monoclinic La2MnC2 [C2/m] by r2SCAN → d(log moment)/d(log volume) 4.48, hydrostatic bulk modulus 77.1 GPa
tetragonal MnPd4PtAs [P4/mmm] by r2SCAN → d(log moment)/d(log volume) 0.20, hydrostatic bulk modulus 169 GPa
cubic Ta2MoFe [Fm-3m] by r2SCAN → d(log moment)/d(log volume) 4.44, hydrostatic bulk modulus 220 GPa
orthorhombic Fe2RhPt [Cmmm] by r2SCAN → d(log moment)/d(log volume) 0.48, hydrostatic bulk modulus 213 GPa